Calculated properties

Compound & Space group & Case & Theory & Remark & Result \\
\hline
TaN & Fm-3m, #225 & randomly distributed N vacancies, 5.8 defects per 100 lattice sites, i.e. 12% of the N sublattice & DFT-PBEsol & the perfect host distorts too & density ρ 15.5 g cm⁻³; relative volume difference from the pristine crystal with the same number of sites (uncertain by 0.5 percentage points or more) -1.4 % \\
elementary step HCHO* + * → HCO* + H* on tetragonal WSi2(112) with Si termination & - & - & harmonic transition-state theory on RPBE//rev-vdW-DF2 & - & log10 k_fwd (s⁻¹) at 200 °C 1.0; log10 k_fwd (s⁻¹) at 300 °C 3.1; log10 k_fwd (s⁻¹) at 400 °C 4.6; log₁₀(k_−1/s⁻¹), reverse step, per site with θ = 1 for each reacting adsorbate, T = 300 °C 4.7; log10 of the fraction of gas-phase collisions with the surface that lead to reaction at 300 °C -3.9 \\
reaction MoCp(CO)2* → Mo(CO)2* + (Cp)* on Mo(111) & - & - & r2SCAN+rVV10//rev-vdW-DF2 & the same calculation in rev-vdW-DF2 missed its lab check; DFT didn't follow the whole path & activation barrier relative to the adsorbed reactant 1.46 eV \\
CsCl-type MgAu & - & - & PBEsol + Boltzmann transport with electron-phonon scattering & the same calculation in r2SCAN missed its lab check on Hall coefficients for a constant mean free path & normal Hall coefficient at 295 K (low field, negative for n-type conduction) -0.315 ×10⁻¹⁰ m³/C; phonon-limited μ_H(295 K) 5.6 cm²/Vs \\